First-principles data

## PtPdTe₃S, substitutional Cu impurity at the Pt site in a sheet, 1 in 4
r2SCAN+rVV10 results
density of states within about 0.4 eV of the Fermi level: 0.387 states/eV per atom

## Ta₅S₈ (space group C2/m), 2D form, 1 layer
DFT (LDA) results
density of states within about 0.2 eV of the Fermi level: 0.300 states/eV per atom

## SnSi₇Ge₈ (space group Amm2), neutral missing Si atom (site 3 of 4), 48-atom cell, from the pure elements
PET-OMat-S (machine-learned potential) results
defect formation energy: 2.62 eV

## Li₂EuGeS₄(100) surface (space group I-42m), 13.0 Å film
DFT-PBEsol results
net moment: 0.88 μB/atom

## La₂OSe₂ (space group Ibam)
hybrid DFT (HSE06) results
calculated widest gap near the Fermi level: 1.444 eV
calculated gap between filled and empty levels: 1.444 eV

## Sn₄PSe₃(100) surface (space group I4/mmm), 5.8 Å film
DFT (LDA) results
remark: doubtful
density of states within about 0.2 eV of the Fermi level: 0.433 states/eV per atom

## L12 Pd₃Sn (space group Pm-3m), substitutional Y impurity at the Sn site, 1 in 8
DFT (r2SCAN) results
substitution energy: -1.42 eV

## W₃GeSi₅(110) surface (space group I4mm), 4.6 Å film
DFT (r2SCAN) results
work function: 4.43 eV

## RbIO₃(110) surface (space group Pmn2₁), 10.9 Å film
DFT-PBEsol results
ionization energy: 5.72 eV

## Mg₂MoPd₉ (space group P4/mmm), substitutional In impurity at the Mg site, 1 in 8
HSEsol results
density of states within about 0.4 eV of the Fermi level: 0.427 states/eV per atom

## CrCo₃, (0001)-oriented film, about 8 Å thick
DFT (r2SCAN) results
remark: doubtful: the cells may be in different spin or electronic states, so their differences needn't come from the stated change
net moment: 0.90 μB/atom

## Pb₅Sn₂Se₇ (space group Immm), neutral Sn antisite on the Se site (site 4 of 4), 28-atom cell
r2SCANh results
remark: doubtful
net spin moment of the cell: 0.500 μB
largest spin moment on one atom: 0.120 μB

## FeCo₇ (space group P-6m2)
HISS results
density of states within about 0.2 eV of the Fermi level: 0.307 states/eV per atom
spin polarisation near the Fermi level: -37.76 %
largest spin moment on one atom: 2.997 μB

## Sc₁₂InAl₃ (space group P4/mmm), substitutional Ge impurity at the Al site (site 2 of 2), 1 in 6
DFT (r2SCAN) results
substitution energy: -0.54 eV

## Na₂AuCoO₄ (space group Amm2), neutral O self-interstitial, 32-atom cell, from the pure elements
r2SCAN+rVV10 results
remark: not the ground state; doubtful
defect formation energy: 0.34 eV

## CaHf₃N₄ (space group P6₃/mmc)
DFT (r2SCAN) results
density of states within about 0.4 eV of the Fermi level: 0.233 states/eV per atom

## Y₃Mn₂Ni₇ (space group C2/m), substitutional Co impurity at the Mn site, 1 in 6
DFT-PBEsol results
lattice constant a: 8.607 Å
lattice constant b: 4.968 Å
lattice constant c: 8.495 Å
mean distance from the doped site to its 6 nearest neighbours: 2.427 Å
change in volume per atom: -0.632 %

## Ba₆HfO₈ (space group Fm-3m), substitutional Sr impurity at the Ba site, 1 in 12
DFT (r2SCAN) results
lattice constant a: 10.71 Å
mean distance from the doped site to its 6 nearest neighbours: 2.643 Å
change in volume per atom: -1.277 %

## In₃GaAl₂N₆ (space group C2)
rev-vdW-DF2 results
mean electron mass: 0.14 m_e

## Au₂InAlTe₄ (space group I-42m)
PET-OMat-S (machine-learned potential) results
energy of formation: -0.27 eV/atom

## Mn₂Hg₅(100) surface (space group P4/mbm), 9.7 Å film
DFT (LDA) results
calculated band gap: 0.00 eV

## SrMg₇Al₅ (space group Cm), neutral Mg antisite on the Al site (12-fold site), 26-atom cell, from the pure elements
hybrid DFT (HSE06) results
remark: doubtful: it includes the strain energy of another functional's geometry
defect formation energy: 0.02 eV

## ScZrTaO6 (space group P42nm), (100) surface, 4.8 Å film
hybrid DFT (HSE06) results
calculated band gap: 5.54 eV

## Hf5Fe2Au (space group I4/mcm)
hybrid DFT (HSE06) results
density of states within about 0.4 eV of the Fermi level: 0.632 states/eV per atom